First-principles data

| Compound | System | Method | Remark | Harmonic wavenumber [cm-1] | Anharmonic wavenumber (Morse estimate) [cm-1] | Harmonic wavenumber with D in place of H [cm-1] |
|---|---|---|---|---|---|---|
| hydroxylated (101) face of α-cristobalite SiO2 with 4.9 OH nm⁻² present as single silanols | band of the antisymmetric C-H stretch of CH2 bonded to C and Mo (mixed with the antisymmetric C-H stretch of CH3 bonded to C; one mode per cell) at the reacting site after the step O-MoCl4* + AlEt3 → O-MoEtCl3* + AlEt2Cl (earlier: MoCl5 binds at O-H and loses Cl as HCl), cell area 1.6 nm² | r²SCAN+rVV10 | such values missed their lab check in r2SCAN+rVV10; the product may have lower forms | 3130 | 3001 | 2321 |